{"compound": "BiZnFe11O19", "space_group": "P63mc", "system": "transition: Curie", "method": "r2SCAN+U fit to orders, Monte Carlo", "Curie temperature by the fit to orders [K]": 484}
{"compound": "KCrSe2", "space_group": "R-3m, #166", "method": "r2SCAN+rVV10 fit to orders, Monte Carlo", "Curie temperature by the fit to orders [K]": 110}
{"compound": "Cd6BeCoCr16S32", "space_group": "P3m1, #156", "system": "transition: Curie", "method": "r2SCAN fit to orders, Monte Carlo", "Curie temperature by the fit to orders [K]": 234}